{"formula": "H-terminated Si(001)-(2×1) under −1.5% biaxial strain", "case": "neutral Bi atom on Si's site, 2.29 nm² supercell", "xc": "rev-vdW-DF2//r²SCAN+rVV10", "remark": "r2SCAN+rVV10 missed its lab check", "E_seg (layer 9 → layer 1), with that site's H released as ½ H2(g), negative if favorable [eV]": -1.80}
{"formula": "beta-gallium oxide", "sg": "C2/m", "case": "defect pair of Ga-site Ca and Ga-site Li, charge -2, spin 1/2, on the Ga site with 4 O at a mean 1.84 Å and the Ga site with 6 O at a mean 2.00 Å, about C1 symmetry, nucleus: Ga with 6 O at 1.93 to 2.03 Å, 1.93 Å from the atom with the most spin", "xc": "DD-PBE0 on HSE06 geometries", "remark": "the isotropic part lacks core polarization", "⁶⁹Ga isotropic hyperfine coupling [MHz]": -84.6, "anisotropic part (A∥ − a_iso)/2 of the ⁶⁹Ga hyperfine interaction [MHz]": -0.84}
{"formula": "amorphous SiO_x network with stoichiometry x = 1.75 (represented by Si40O70)", "case": "reaction Si-Si + HBr → Si-Br + H-Si of one molecule with one Si-Si bond, cleaving one typical 2.32 Å bond, attacked Si center with 3 O and 1 Si ligands, leaving Si with 2 O and 2 Si, angles to the bond at the leaving atom 106°, 106° and 117°", "xc": "transition-state theory on r²SCAN+rVV10", "remark": "not checked against measurements; the glass is a bond-switching model; other bonds change too; may be several orders of magnitude too high; no tunnelling or back reaction", "log10 of the first-order rate constant in s⁻¹ at 25 °C for a molecule adjacent to the bond": -4.6, "log10 of the reaction rate per bond in s⁻¹ at 25 °C, in equilibrium with the gas at 1 bar": -42.8}
{"formula": "MoSi2", "sg": "I4/mmm", "case": "cleavage through a sheet of interstitial H in the (001) plane, C11b structure, 2.44 H per nm² or 1 per 4 primitive cells of the plane, neutral cell, cut between atomic planes 1.33 Å apart, with Si outermost on both sides", "xc": "DFT (r2SCAN)", "unrelaxed separation energy at an opening displacement of 0.25 Å [J/m²]": 0.397, "unrelaxed separation energy at an opening displacement of 0.45 Å [J/m²]": 1.027, "unrelaxed separation energy at an opening displacement of 0.57 Å [J/m²]": 1.447, "unrelaxed separation energy at an opening displacement of 0.65 Å [J/m²]": 1.728, "unrelaxed separation energy at an opening displacement of 0.9 Å [J/m²]": 2.565, "unrelaxed separation energy at an opening displacement of 1.4 Å [J/m²]": 3.775}
{"formula": "wurtzite Al0.67Sc0.33N(0001) film sandwiched between two Pt(111) electrodes under short-circuit boundary conditions", "case": "8 cation planes, ordered alloy with zigzag minority-cation chains, fcc Pt in-plane strained to the film, abrupt interfaces and one domain, all top-interface cations of the film replaced by Ga, polarization pointing into the film from the top interface", "xc": "PBEsol with a finer k-mesh on r²SCAN+rVV10 geometries", "remark": "the same calculation in HSE06 missed its lab check", "electron SBH at the interface on the tail side of the polarization vector [eV]": 1.32, "n-type Schottky barrier with polarisation pointing towards the interface [eV]": 1.86, "hole injection barrier at the electrode from which the polarization points away [eV]": 1.55, "E_F − E_V at the interface that the polarisation points towards [eV]": 1.00}
{"formula": "gaseous P(tBu)", "case": "name: (tert-butyl)phosphorus", "xc": "binary-encounter-Bethe (BEB) theory on G0W0 levels//ωB97X-D3(BJ)", "remark": "not checked against measurements", "electron energy at the ionization cross section maximum [eV]": 68}
{"formula": "α-cristobalite SiO2(101) with 4.9 single silanols per nm²", "case": "C atom (bonded to 3 H and O; one of 5 alike) of intact adsorbed Ta(OMe)5, coverage 0.61 per nm²", "xc": "PBEsol ΔSCF on r²SCAN+rVV10 geometries", "remark": "not checked against measurements", "core-level C 1s binding-energy shift (relative to C bonded to 3 H and O in gaseous Ta(OMe)5) [eV]": -0.27}
{"formula": "In-Ga-Zn oxide (amorphous, 1:3:2 metal atomic ratio)", "case": "O atom (neighbours Ga at 1.83 Å (which has 4 O), Ga at 1.88 Å (4 O), Zn at 2.03 Å (4 O)), quenched structure 6, no defects, broadening of 1 eV, energy axis shifted so the ZnO peak matches experiment", "xc": "LAK with a full core hole on r²SCAN geometries", "remark": "such values missed their lab check; a learned potential made the glass", "O K-edge absorption threshold (taken at a cross-section of 0.25 Mb) [eV]": 532.77, "intensity-weighted mean energy of the O K-edge absorption (528–548 eV) [eV]": 538.44, "position of the 1st of 3 absorption peaks at the O K edge [eV]": 534.6, "O K-edge XAS peak position (peak 2 of 3) [eV]": 537.3, "O K-edge XAS peak energy E_peak (3rd of 3) [eV]": 540.0}
{"formula": "the fifth transition state in the aqueous cleavage of the Si-N bond of Si(NH2)F2-N(SiH3)2 (a cluster model of silicon nitride) by H2F3⁻", "case": "3 further explicit waters, etchant at 1 mol/L, associative path; at this point: Si-N breaks", "xc": "B3LYP-D4/C-PCM", "Si–N distance to the leaving group [Å]": 3.162, "unsigned wavenumber of the imaginary mode [cm-1]": 48}
{"formula": "amorphous Al2O3 on amorphous InGa3Zn2O8", "case": "Al atom (bonded to 5 O at 1.80 to 1.99 Å; 3.2 Å from the defect's centre; 0.1 Å into the amorphous InGa3Zn2O8 from the interface) at an O vacancy with added S (charge +2; 1.4 Å into the amorphous InGa3Zn2O8 from the interface) in a stack", "xc": "PBEsol ΔSCF on HSE06 geometries", "remark": "atoms' shifts narrowly missed their lab check; one small model of the interface; includes a wider rearrangement of the stack; an unsure alignment; atoms move off their sites; the frozen core made Al's shifts 12% off in test molecules", "Al 2p core-level shift (CLS) referenced to the same atom in the defect-free cell [eV]": 1.01, "contribution of initial-state effects to the aluminum 2p XPS shift compared with the same atom without the defect [eV]": 1.13, "final-state component of the Al 2p CLS vs. the same atom in the defect-free cell [eV]": -0.12}
{"formula": "hydroxylated α-Al2O3(0001) with a bridging OH density of 15.3 nm⁻²", "case": "band of the Al-O stretch of OH bonded to two Al (one mode per cell) at the reacting site after the step O-H* + SiMe3Cl → O-SiMe3* + HCl, 1.4 nm² surface cell", "xc": "HSE06-D3(BJ)", "remark": "not checked against measurements; the product may have lower forms; less sure, as it couples to atoms that were held", "integrated IR absorption intensity per cell, polarised along the surface normal [km/mol]": 4.1}
{"formula": "Ge-doped ZnO (P63mc, 2.08% of Zn sites substituted, 8.8×10²⁰ cm⁻³)", "case": "periodic impurity array (q = 0), undoped r2SCAN latt. params., site sym. 3m, w/o SOC", "xc": "TASK on r²SCAN geometries", "remark": "not checked against measurements", "Fermi level position above the CBM (pristine host, same electron density, compensating jellium) [eV]": 1.419}